{"compound": "Ag2Cu3", "space_group": "C2/m, No. 12", "method": "MACE-MPA-0 (machine-learned potential)", "ΔH_f [eV per atom]": 0.1}